crystal  case  functional  remark  charge state stable throughout the bandgap of single-layer MoS2 [e]
O dangling bond (backed by one Si) with added H near the interface of amorphous SiO2 on monolayer MoS2  d_int = 0.8 Å (in a-SiO2, from interface #2)  r2SCAN+rVV10  one site in one model; shallow levels aren't counted; a lower structure may be missing  0.00
Al–Cl group in place of an Al–O• dangling bond near the interface of amorphous Al2O3 on monolayer MoS2  d_int = 0.3 Å (in a-Al2O3, from interface #2)  HSE06+D3(BJ)  one site in one model; shallow levels aren't counted; includes a wider rearrangement of the stack  0.00